First-principles data

With GGA-PBEsol, we obtain for Li3NbO4 (space group Pmn21) a unit-cell parameter a of 6.532 Å, a cell parameter along the b axis of 5.629 Å, a lattice parameter c of 4.833 Å, a density ρ of 3.322 g/cc, an average nearest-neighbor distance of 1.891 Å and a mean nearest-neighbour (NN) distance of niobium for a coordination number of 4 of 1.854 Å. Calculations on orthorhombic K$_4$Au$_2$PSb (space group #38) with HSE yield a unit-cell parameter a of 6.543 Å, a cell parameter along the b axis of 10.24 Å, a lattice parameter c of 7.611 Å, a density ρ of 4.579 g/cc, an average nearest-neighbor distance of 2.935 Å and a mean nearest-neighbour (NN) distance of antimony for a coordination number of 2 of 2.664 Å. With r²SCAN, we obtain for Ga on the Ti site (Ga$_{Ti}$) in cubic Ti$_4$Co$_7$Ge$_6$ (space group #229) (1/8 substitution) a unit-cell parameter a of 7.594 Å, an average of the 12 shortest interatomic distances from the doping site of 2.695 Å and a lattice volume change on a per-atom basis of 0.126 %. With r²SCAN, we obtain for Sb on the Zn site (Sb$_{Zn}$) in wurtzite zinc monoxide (1/18 substitution) a unit-cell parameter a of 3.245 Å, a lattice parameter c of 5.351 Å, an average of the 4 shortest interatomic distances from the doping site of 2.172 Å and a lattice volume change on a per-atom basis of 3.313 %. Calculations on orthorhombic V$_3$Ir$_5$ (space group #38) with r²SCAN yield a unit-cell parameter a of 4.331 Å, a cell parameter along the b axis of 5.433 Å and a lattice parameter c of 9.329 Å. With r²SCAN, we obtain for In5NP4 (space group R3m) a unit-cell parameter a of 4.056 Å, a lattice parameter c of 49.77 Å, a density ρ of 5.003 g/cc, an average nearest-neighbor distance of 2.436 Å and a min. internuclear distance of 2.170 Å. Calculations on monoclinic Al$_6$NAsSb$_4$ (space group #5) with r²SCAN yield a unit-cell parameter a of 5.783 Å, a cell parameter along the b axis of 17.16 Å, a lattice parameter c of 5.794 Å and a β angle of the conventional unit cell of 90.04 °. With GGA-PBEsol, we obtain for Ge on the Al site (Ge$_{Al}$) in triclinic In$_2$AlSb$_3$ (space group #1) (1/6 substitution) a unit-cell parameter a of 4.311 Å, a cell parameter along the b axis of 4.323 Å, a lattice parameter c of 8.493 Å, an average of the 5 shortest interatomic distances from the doping site of 2.920 Å and a lattice volume change on a per-atom basis of 0.198 %.